First-principles data

Compound  Symmetry  System  Functional  Lattice constant a [Å]  Mean distance from the doped site to its 8 nearest neighbours [Å]  Change in volume per atom [%]
B2 IrAl  Pm-3m  Fe dopant on an Al site, 1 out of 16  DFT (PBEsol)  2.989  2.597  -0.103